SevenNet-0 (machine-learned potential) run on monoclinic Li2PbSnS2Se2 (space group C2), substitutional P on the S site (P_S), substituted fraction x = 1/8 finished: ΔE_sub = 1.55 eV